Simulation summary

With r2SCAN + SOC, we obtain for lanthanum silver fluoride (LaAg3F6) (space group P2_1/c) a valence-band spin splitting of 0.00 meV, a valence-band linear Rashba/Dresselhaus spin-splitting coefficient of 0.00 eV Å, a spin splitting of the conduction band of 0.00 meV and a spin-splitting strength α in the conduction band of 0.00 eV Å.
With r2SCAN + SOC, we obtain for InCsSiO4 (space group Imm2) a valence-band spin splitting of 0.00 meV and a spin splitting of the conduction band of 0.00 meV.
With r2SCAN + SOC, we obtain for BaGe2F6 (space group C2/c) a valence-band spin splitting of 0.00 meV, a valence-band linear Rashba/Dresselhaus spin-splitting coefficient of 0.00 eV Å, a spin splitting of the conduction band of 0.00 meV and a spin-splitting strength α in the conduction band of 0.00 eV Å.
Calculations on Ba2MgUO6 (space group Fm-3m) with r2SCAN + SOC yield a valence-band spin splitting of 0.00 meV, a valence-band linear Rashba/Dresselhaus spin-splitting coefficient of 0.00 eV Å, a spin splitting of the conduction band of 0.00 meV and a spin-splitting strength α in the conduction band of 0.00 eV Å.
With r2SCAN + SOC, we obtain for lead cadmium uranium sulfide (Pb2CdUS6) (space group R3) a valence-band spin splitting of 42 meV and a spin splitting of the conduction band of 90 meV.
With r2SCAN + SOC, we obtain for Zn2PbSrO2S2 (space group P3m1) a valence-band spin splitting of 11 meV, a spin splitting of the conduction band of 7 meV and a spin-splitting strength α in the conduction band of 0.28 eV Å.
Calculations on C13H18N4O3 (space group C2/c) with r2SCAN + SOC yield a valence-band spin splitting of 0.00 meV, a valence-band linear Rashba/Dresselhaus spin-splitting coefficient of 0.00 eV Å, a spin splitting of the conduction band of 0.00 meV and a spin-splitting strength α in the conduction band of 0.00 eV Å.
Calculations on Sr3OSe2 (space group C2/c) with r2SCAN + SOC yield a valence-band spin splitting of 0.00 meV, a valence-band linear Rashba/Dresselhaus spin-splitting coefficient of 0.00 eV Å, a spin splitting of the conduction band of 0.00 meV and a spin-splitting strength α in the conduction band of 0.00 eV Å.